First-principles data

Crystal, Space group, Theory, Result, observed
Y2TaRu5B2, P4/mbm, r2SCAN, B0 218 GPa, -
ZnH₂C₄O₄, "C2/c, #15", r2SCAN, mass density 2.49 g/cc; energy relative to competing phases 189 meV/atom; E_coh per atom 5.17 eV per atom, -
(111)-oriented spinel Cr₂O₄Zn surface, -, r2SCAN, surface formation energy 2.13 J m⁻², -
Zr3N, P6322, r2SCAN, mass density 6.52 g/cc; energy relative to competing phases -3 meV/atom; E_coh per atom 6.50 eV per atom; electronic density of states at the Fermi level N(EF) 0.39 per eV per atom, -
C40 NbSi2, P6422, r2SCAN, mass density 5.67 g/cc; E_coh per atom 5.79 eV per atom; electronic density of states at the Fermi level N(EF) 0.34 per eV per atom, density 5.66 g/cm³ (C40)
wurtzite OZn, "P6₃mc, #186", r2SCANh, theoretical direct gap Eg^dir 2.15 eV; mass density 5.75 g/cc; energy relative to competing phases -995 meV/atom, "band gap 3.2 eV (300 K), density 5.675 g/cm³ (wurtzite, 298 K, X-ray)"
Co₂₄Ir₇LiSc₁₆, "C2/m, #12", r2SCAN, shear elastic modulus 55 GPa; elastic modulus 147 GPa, -
Li₃Mg₂O₆Sb, "C2/m, #12", r2SCAN+rVV10, net spin moment 0.00 μB/atom, -